Calculated properties

Q: What does RPBE give for a free-standing 2D crystal of InGa2Sb3Te9 (remark: doubtful: it includes the strain energy of another functional's geometry)?
A: The enthalpy of mixing from the two-dimensional end members InSbTe3 and GaSbTe3 of the same structure type is 0.056 meV per atom.

Q: What does DFT-PBEsol give for molybdenum at the tantalum position (6-fold site) in Ti3Ta3Al2C4 in P-3m1 (1 in 12)?
A: The unit-cell edge length a is 3.075 angstrom, the unit cell dimension c is 18.59 angstrom, the average of the 6 shortest interatomic distances from the doping site is 2.206 angstrom and the per-atom volume change ΔV/V0 is -0.325 %.

Q: What does DFT-PBE give for the (11-20) surface of TiTaSi2 in R-3m (5.4 Å film)?
A: The workfunction is 4.44 eV.

Q: What does DFT-PBEsol give for simple cubic germanium (111) (4.6 Å film) (remark: doubtful)?
A: The DOS near EF (about ±0.2 eV) is 0.434 states/eV per atom.

Q: What does MACE-MPA-0 (machine-learned potential) give for MgCd3HgTe5 in Imm2?
A: The lowest zone-centre optic mode frequency (negative when imaginary) is 24.97 cm^-1.

Q: What does DFT-PBEsol give for GaAlSb2 (11-20) in R3m (4.3 Å film)?
A: The surface energy σ is 0.51 J/m2.

Task: estimate the DFT-PBEsol result for the (110) surface of NiO in Fm-3m (8.7 Å film) (remark: doubtful: the cells may be in different spin or electronic states, so their differences needn't come from the stated change).
Answer: surface energy σ 0.89 J/m2

Q: What does DFT-PBE give for HfMoAs2 (010) in Imm2 (7.1 Å film)?
A: The workfunction is 4.39 eV.